First-principles data

When the recoil ejection of MoF from the surface of monolayer of MoS2, then modified (S replaced by F: 1.4 per nm²) (kick along the outward normal to the group MoF as a whole with ligands that it shared with its neighbours, which has 5 Mo-S and 2 F-Mo bonds to the surface and whose Mo lies 1.58 Å below the highest atom, 1.40 nm² cell at 0 K, one trajectory after a recoil of 15.72 eV) is calculated with r²SCAN molecular dynamics, the maximum atomic displacement in the slab as the MoF clears the surface is 2.16 Å.

We ran DFT-PBEsol on W at the Al site in the (111)-oriented Al3Sc/TiN coincidence-lattice interface with N-terminated TiN (areal solute density 1/0.87 nm⁻², commensurate 1:4 surface cells, θ = 0°, ε(TiN) = -3.4%, -3.4%) (remark: the same calculation in r2SCAN missed its lab check; an idealized interface, with no sites tried inside the TiN; a lower, rearranged form isn't counted; the conductor would break within itself first) and found that its ΔW_sep per solute atom (Rice-Wang), solute on the Al3Sc fracture surface, negative for embrittlement is 0.24 eV.

We ran HSE06 on r²SCAN geometries on an O atom (bonded to 3 In; 3.08 Å from the defect) at an O vacancy holding two H (charge +2; as one H on metal and a hydroxyl; the missing O was bonded to 2 In and 2 Zn; nearest metals In at 1.9 Å, Zn at 2.1 Å, Zn at 2.2 Å, In at 2.6 Å and Zn at 3.7 Å) in amorphous mixed oxide of indium, gallium and zinc in the atomic proportions 5:1:3 (remark: such values missed their lab check; a learned potential made the glass) and found that its nuclear quadrupole coupling constant C_Q of ¹⁷O is 5.40 MHz.

We ran DD-r²SCAN on antimony on a lattice site next to bismuth on a lattice site in diamond cubic silicon (total spin moment of 0 μB in the +2 charge state and 1 μB in the +1 charge state) (remark: the pair isn't bound at some charges) and found that its generalised configuration coordinate offset ΔQ between the +2 and +1 charge states is 1.14 amu^½ Å and its maximum atomic displacement between charge states +2 and +1 is 0.08 Å.

When N on O's site next to a vacancy of O in α-Al2O3 (space group R-3c) (net spin 1 μB at charge +2 and 0 μB at charge +1, in a metastable form at charge +2) is calculated with DD-r²SCAN, the generalised configuration coordinate offset ΔQ between the +2 and +1 charge states is 1.68 amu^½ Å and the maximum atomic displacement between charge states +2 and +1 is 0.15 Å.

When a surface C atom (bonded to 3 C, and to C of the adsorbate; 0.2 Å above the adsorbate-free surface's top heavy atom) beside reacted SiMe3(NMe2) (split into C4H12NSi (on C) and CH3 (on C)) on bare diamond(100) with an (2×1) reconstruction of symmetric dimers (θ = 0.99 nm⁻²) is calculated with r²SCAN ΔSCF on r²SCAN+rVV10 geometries (remark: its lab check passed, but had no case like this; other products may be lower), the EB(C 1s) (adsorbate-free surface E_vac = 0, calibrated to one experimental line) is 290.70 eV, the C 1s core-level shift with respect to the substrate line is -0.25 eV, the initial-state contribution to the C 1s core-level shift relative to the substrate peak is -0.20 eV and the relaxation contribution to the C 1s chemical shift with respect to the substrate peak is -0.05 eV.

When one V atom on free-standing monolayer 1H-WSe2 with O in place of one Se of the upper face is calculated with HSE06+rVV10 on r²SCAN+rVV10 geometries (remark: the same calculation in r2SCAN+rVV10 missed its lab check; a lower state that displaces an atom of the sheet isn't counted), the binding energy at the most stable site, relative to the free atom (positive = bound) is 1.99 eV and the most favorable site energy, adatom on the perfect sheet as reference is -0.78 eV.

When an NbOI2-type monolayer of TiOF2 (relaxed from a polar start) is calculated with DFT-r2SCAN (remark: not checked against measurements; the polar form is unstable; another form is lower than the polar one), the unit-cell length along the metal–oxygen chain direction is 3.745 Å, the halogen-bridged lattice constant is 6.108 Å, the vertical centre-to-centre distance between the highest and lowest atoms is 2.48 Å, the dimerization of the metal atoms, long minus short metal–metal separation across the halogen bridges is 0.000 Å, the 2D electric polarization in the plane of the sheet is 244 pC/m and the effective charge from the dipole moment per metal atom divided by its polar displacement is 9.1 e.

When an added N atom (bonded to 1 Si at 1.78 Å, 1 Zn at 2.04 Å and 2 In at 2.07 to 2.13 Å; 1.3 Å into the amorphous InGaZnO4 from the interface) at an O vacancy with 2 N in place of 2 O beside it (charge 0; 1.0 Å into the amorphous InGaZnO4 from the interface) in a stack of amorphous InGaZnO4 capped with amorphous SiO2 is calculated with r²SCAN ΔSCF on HSE06 geometries (remark: atoms' shifts narrowly missed their lab check; one small model of the interface; includes a wider rearrangement of the stack), the N 1s core-level binding energy referenced to the a-InGaZnO4 VBM (calibrated against one experimental line) is 394.88 eV.

When Co_i diffusion in tantalum nitride (space group P-62m, #189) is calculated with DFT-r2SCAN (remark: not checked against measurements; may not be converged with the cell's size), the solution energy at the highest saddle point, relative to bulk Co is 7.54 eV.

When oxygen atom transfer from the adsorbed CH(O)CHCHCHCH ring to the Ir(100) surface to leave adsorbed Cp is calculated with harmonic transition-state theory on rev-vdW-DF2 (remark: this method missed its lab check on barriers), the log10 of the forward rate constant in s⁻¹ at 200 °C is 7.4, the log10 of the forward rate constant in s⁻¹ at 300 °C is 8.5, the log10 of the forward rate constant in s⁻¹ at 400 °C is 9.2 and the log10(k_rev/s⁻¹) at 300 °C, per site at unit coverages is 0.3.

When interstitial H in amorphous Ga-Zn oxide (Ga:Zn = 5:1) (174-atom sample no. 6) is calculated with r²SCAN + transition-state theory (remark: a learned potential made the glass; the activation energy is too high, to judge by measurements), the trap-limited defect diffusivity at 100 °C as log10(D in cm²/s), EF at the CBM, trapping in charge state -1 is -23.3.

We ran DFT-r2SCAN on an O atom (bonded to 3 In and 1 Zn; 3.58 Å from the defect) at interstitial H (charge +1; as a hydroxyl; nearest metals In at 2.4 Å, Zn at 2.5 Å, In at 2.6 Å, In at 2.7 Å and In at 3.0 Å) in amorphous In-Ga-Zn oxide (In:Ga:Zn = 5:1:6) (remark: not checked against measurements; a learned potential made the glass; without the cell's charged background, about 0.2 eV higher per unit of positive charge; with the core hole its sign may differ) and found that its initial-state O 1s core-level binding energy shift relative to the O average in the defect-free film is 0.33 eV and its initial-state contribution to the O 1s binding energy shift, referenced to the same atom with no defect present is 0.65 eV.

We ran DFT-HSE06 on interstitial H in the HfO2/Ge(001) interface region (d = 7.0 Å into Ge from interface 1, upper HfO2/Ge(001) face, 2-fold Ge coordination for q = +1, 1-fold for q = -1) (remark: one site in one model; this method missed its lab check) and found that its isotropic Ge-73 hyperfine coupling constant of the atom with the largest spin density, charge state 0 is -77.8 MHz.

When polar orthorhombic (Pca21) HfO2 with Ce on 6.25% of the cation sites (clamped to the polar phase's (001) plane at +1% biaxial strain, in its own lowest orientation, one quasi-random Hf30Ce2O64 cell) is calculated with HSE06 on r²SCAN+rVV10 geometries (remark: not checked against measurements), the computed energy band gap (counting any defect levels) is 3.98 eV.

When an O atom (bonded to 4 In; 3.08 Å from the defect) at interstitial H (charge -1; as H on metal; nearest metals In at 1.8 Å, In at 2.6 Å, In at 2.9 Å, In at 3.0 Å and In at 3.1 Å) in amorphous mixed oxide of indium, gallium and zinc in the atomic proportions 10:1:1 is calculated with DFT-r2SCAN (remark: not checked against measurements; a learned potential made the glass; the structure isn't a minimum in HSE06; usually not the lowest form at this charge; without the cell's charged background, about 0.2 eV higher per unit of positive charge; with the core hole its sign may differ), the initial-state O 1s core-level binding energy shift relative to the O average in the defect-free film is -0.19 eV and the initial-state contribution to the O 1s binding energy shift, referenced to the same atom with no defect present is -0.27 eV.